{"formula": "Cd6S4SeTe", "sg": "R3", "case": "Al substituting for Cd (next to 3 S and 1 Se), 1 in 12", "xc": "HSE06", "substitution energy [eV]": 0.59}
{"formula": "double perovskite Ba2YSbO6", "case": "Mo-for-Sb substitution, 1 in every 4 substituted", "xc": "LDA", "remark": "doubtful: it includes the strain energy of another functional's geometry", "substitution energy [eV]": -2.06}
{"formula": "TiCu8", "sg": "I4/mmm", "case": "Pt-for-Cu substitution (next to 10 Cu and 2 Ti), 1 in every 24 substituted", "xc": "MACE-MPA-0 (machine-learned potential)", "substitution energy [eV]": -1.17}
{"formula": "NbPd9Ag2", "sg": "P4/mmm", "case": "Au-for-Pd substitution (site 1 of 4), 1 in every 18 substituted", "xc": "r²SCAN+SOC", "remark": "doubtful: it includes the strain energy of another functional's geometry", "substitution energy [eV]": 0.30}